First-principles data

Cu(OH)F (space group P21/c), (010)-oriented surface, outermost layer CuF, subsurface OH, from the bulk band edges by r2SCAN+rVV10 → IP 6.4 eV
cassiterite (SnO2), Sb(Sn)–V(O) complex by r²SCAN → relative energy of the most stable configuration found at 3.61 Å separation (q = +3, closest pair set to zero) -0.42 eV, relative energy of the most stable configuration found at 3.81 Å separation (q = +3, closest pair set to zero) -0.29 eV, relative energy of the most stable configuration found at 4.26 Å separation (q = +3, closest pair set to zero) -0.51 eV, relative energy of the most stable configuration found at 4.67 Å separation (q = +3, closest pair set to zero) -0.29 eV, relative energy of the most stable configuration found at 4.83 Å separation (q = +3, closest pair set to zero) -0.49 eV
Cd2B2O5 (space group P-1), point defect V(O), Wyckoff position 2i (0.27, 0.7, 0.06), at the chemical potential limit that most favours the defect by r2SCAN with HSE06 band edges (remark: further charges may be stable) → formation energy (EF = Eg/2) 1.84 eV
half-Heusler TbPtSb, point defect Te(Sb) by r2SCAN with HSE06 band edges (remark: further charges may be stable; 4f levels left out) → (+/0) level relative to the valence band maximum 0.81 eV, (+/0) level's depth below the conduction band minimum 0.00 eV
apatite-type Ba5(PO4)3F, (0001)-oriented surface, outermost layer half a layer of Ba, subsurface 3 O, from the bulk band edges by r²SCAN → conduction band minimum below the vacuum level -0.6 eV
GeAt4O12 (space group P-1), point defect Tb(At), Wyckoff 2i, x = 0.01, y = 0.72, z = 0.33, at equilibrium with the decomposition phases by r2SCAN with HSE06 band edges (remark: further charges may be stable) → formation energy (EF = Eg/2) 2.23 eV
BeZnGe2As4 (space group I-4), O on As's site by r2SCAN with HSE06 band edges → number of unpaired electrons in the 0 charge state 1, number of unpaired electrons in the -1 charge state 0.00
CoPO3F·3H2O (space group P-1) by r2SCAN+U+rVV10 → calculated minimum direct band gap 3.80 eV
SrRuO3 (space group R-3c), Ni in dilute solid solution by r²SCAN (remark: it replaces Ru) → heat of solution ΔH_sol at the solubility limit -0.06 eV, volume change -1.1 Å³ per solute atom, solute magnetic moment 1.7 Bohr magnetons
Ti6Rh7Al16 (space group Fm-3m), (100)-oriented surface, outermost layer 4 Al, subsurface Ti4Rh3 by r²SCAN → workfunction 3.9 eV
CuAlTeSe (space group Cc), (11-1)-oriented surface, outermost layer Cu, subsurface Se and Cu, from the bulk band edges by r²SCAN → IP 5.0 eV
ordered Hf0.5Zr0.5O2 (space group P-4m2), point defect Hf(Zr) by HSE → (0/2-) level relative to the valence band maximum 5.29 eV, (0/2-) level's depth below the conduction band minimum 0.67 eV